DFT results

r2SCAN predicts that Ca on Hf's site next to Ta on Hf's site in monoclinic HfO2 (space group P21/c) (remark: the host may rearrange around Ca_Hf–Ta_Hf(+1)) has a metastable donor level (0/+) above Ev of 0.26 eV.
HSE06 gives the (As_{N}–Be_{Ga}) defect complex in GaN (gallium nitride) (remark: As_N–Be_Ga(+4) can rearrange into a lower defect; As_N–Be_Ga(+4) has rearranged away from the named sites; As_N–Be_Ga(+4) may not be converged; As_N–Be_Ga can rearrange into a lower defect) a metastable transition level (3+/4+) above Ev of 0.36 eV and a metastable transition level (3+/4+) below Ec of 2.84 eV.
r2SCAN predicts that the Va_{O} defect in β-gallium oxide has a metastable double donor level (+/2+) above Ev of 2.27 eV and a metastable donor level (0/+) above Ev of 1.32 eV.
r2SCAN gives Si on Hf's site next to a vacancy of Zr in HfZrO4 (space group Pc) (an ordered alloy) (remark: Si_Hf–v_Zr(-4) may not be converged; Si_Hf–v_Zr can rearrange into a lower defect) a metastable transition level (4-/3-) above Ev of 0.82 eV.
HSE06 gives Al on Zr's site next to Y on Zr's site in monoclinic ZrO2 (space group P21/c) a metastable double acceptor level (2-/-) above Ev of 1.24 eV and a metastable double acceptor level (2-/-) below Ec of 3.97 eV.
HSE06 gives the (O_{P}–Sn_{In}) defect complex in InP (indium phosphide) a metastable double donor level (+/2+) above Ev of 0.57 eV, a metastable double donor level (+/2+) below Ec of 0.78 eV, a metastable donor level (0/+) above Ev of 0.42 eV and a metastable donor level (0/+) below Ec of 0.93 eV.
HSE06 gives the (C_{O}–Hf_{In}) defect complex in bixbyite indium oxide (remark: the host may rearrange around C_O–Hf_In(+5); C_O–Hf_In(+5) may not be converged) a metastable transition level (5+/6+) above Ev of 0.78 eV, a metastable transition level (5+/6+) below Ec of 1.83 eV, a metastable transition level (4+/5+) above Ev of 1.98 eV and a metastable transition level (4+/5+) below Ec of 0.62 eV.
r2SCAN predicts that a vacancy of Hf next to a vacancy of O in HfSiO4 (space group I41/amd) has a metastable donor level (0/+) above Ev of 0.36 eV, a metastable acceptor level (-/0) above Ev of 0.72 eV and a metastable double acceptor level (2-/-) above Ev of 0.87 eV.
HSE06 gives the (F_{O}–Hf_{Y}) defect complex in cubic yttrium oxide a metastable double donor level (+/2+) above Ev of 4.69 eV, a metastable double donor level (+/2+) below Ec of 0.97 eV, a metastable donor level (0/+) above Ev of 4.62 eV and a metastable donor level (0/+) below Ec of 1.04 eV.
r2SCAN gives S on O's site next to interstitial K in α-quartz SiO2 (space group P3221) (remark: the host may rearrange around S_O–K_i(0); the host may rearrange around S_O–K_i(-1)) a metastable acceptor level (-/0) above Ev of 4.68 eV.
HSE06 predicts that the Va_{Zn} defect in InGaZnO4 (IGZO) (space group P2/m) (chemically ordered alloy) (remark: the host may rearrange around v_Zn(+1); a lower state of v_Zn(+1) may be missing) has a metastable donor level (0/+) above Ev of 1.27 eV and a metastable donor level (0/+) below Ec of 1.72 eV.
r2SCAN predicts that the (Ga_{Mg}–N_{O}) defect complex in MgO (magnesium oxide) (remark: Ga_Mg–N_O(+4) may not be converged) has a metastable transition level (3+/4+) above Ev of -0.58 eV.
HSE06 gives the (Va_{N}–H_{i}) defect complex in beta-silicon nitride (remark: the host may rearrange around v_N–H_i(0)) a metastable donor level (0/+) above Ev of 1.01 eV, a metastable donor level (0/+) below Ec of 4.76 eV, a metastable acceptor level (-/0) above Ev of 4.73 eV and a metastable acceptor level (-/0) below Ec of 1.05 eV.
r2SCAN predicts that the H_{i} defect in hexagonal lanthanum oxide has a metastable donor level (0/+) above Ev of 3.93 eV and a metastable acceptor level (-/0) above Ev of 1.16 eV.